r2SCAN meta-GGA gives NiSbO4 in I41md, #109 a ΔEf of -1.39 eV atom⁻¹.
PET-OMat-S (machine-learned potential) predicts that TaFe2Al in P4/mmm, #123 has a ΔEf of -0.35 eV atom⁻¹.
DFT (PBEsol) predicts that Au2CdSiS2Se2 in Fmm2, #42 has a ΔEf of -0.25 eV atom⁻¹.
HSE06 hybrid DFT predicts that Ti5In3 in Cmmm, #65 has a ΔEf of -0.14 eV atom⁻¹.
r2SCAN meta-GGA gives Li3SbO4 in I4/mmm a ΔEf of -2.04 eV atom⁻¹.
r2SCAN meta-GGA predicts that Hf3Ti3CoSb2 in P-62m has a ΔEf of -0.45 eV atom⁻¹.
r2SCAN meta-GGA predicts that Mo3B4 in Immm, #71 has a ΔEf of -0.43 eV atom⁻¹.
DFT (PBEsol) gives K3TaSeTe3 in Cmc21, #36 (Cm order with 39% unlike pairs) a ΔEf of -0.80 eV atom⁻¹.
PET-OMat-S (machine-learned potential) predicts that V9S8 in P1, #1 has a ΔEf of -0.92 eV atom⁻¹.
SevenNet-l3i5 (machine-learned potential) predicts that GeC in Imm2 (remark: doubtful: it includes the strain energy of another functional's geometry) has a ΔEf of 1.09 eV atom⁻¹.
DFT (PBEsol) predicts that HfCuSi2 in P4/nmm, #129 has a ΔEf of -0.55 eV atom⁻¹.
r2SCAN+D3(BJ) predicts that ScCuP2Se6 in P-31c, #163 has a ΔEf of -0.60 eV atom⁻¹.